{"compound": "KAu3O2", "space_group": "P-3m1", "method": "PBE", "mean distance to the nearest neighbour [Å]": 2.329, "lattice constant a [Å]": 6.123, "lattice constant c [Å]": 4.667, "mean distance from the K site to its 18 nearest neighbours [Å]": 3.823}
{"compound": "YScN₂", "space_group": "#123", "system": "uniaxial strain ∥ [100]: -4.5%, transverse dimensions constant", "method": "PBEsol", "mean distance to the nearest neighbour [Å]": 2.292, "shortest distance from N to its first shell of neighbours [Å]": 2.292, "longest distance from N to its first shell of neighbours [Å]": 2.337}
{"compound": "silica (SiO₂)", "space_group": "#33", "system": "uniaxial strain ∥ [001]: +3%, transverse dimensions constant", "method": "PBE", "mean distance to the nearest neighbour [Å]": 1.625, "shortest distance from O to its first shell of neighbours [Å]": 1.624, "longest distance from O to its first shell of neighbours [Å]": 1.626}
{"compound": "SnSi₃", "space_group": "#156", "system": "lattice fixed to that of GeSi₃", "method": "PBEsol", "mean distance to the nearest neighbour [Å]": 2.324, "mean distance from the Sn site to its 4 nearest neighbours [Å]": 2.451}
{"compound": "ScInAlN₃", "space_group": "#12", "system": "biaxially strained by -3.6% in the (100) plane, cell otherwise fixed", "method": "LDA", "mean distance to the nearest neighbour [Å]": 2.084, "shortest distance from N to its first shell of neighbours [Å]": 2.014, "longest distance from N to its first shell of neighbours [Å]": 2.366}
{"compound": "full-Heusler MnCo₂Si", "system": "lattice fixed to that of MnCo₂Ge", "method": "PBEsol", "mean distance to the nearest neighbour [Å]": 2.454, "mean distance from the Si site to its 8 nearest neighbours [Å]": 2.454}
{"compound": "3C-silicon carbide", "system": "uniaxial strain ∥ [001]: +2.4%, transverse dimensions constant", "method": "PBEsol", "mean distance to the nearest neighbour [Å]": 1.903, "shortest distance from Si to its first shell of neighbours [Å]": 1.903, "longest distance from Si to its first shell of neighbours [Å]": 1.903}
{"compound": "WMo₂", "space_group": "#69", "system": "uniaxial strain ∥ [010]: +2%, transverse dimensions constant", "method": "PBE", "mean distance to the nearest neighbour [Å]": 2.743, "shortest distance from W to its first shell of neighbours [Å]": 2.747, "longest distance from W to its first shell of neighbours [Å]": 2.784}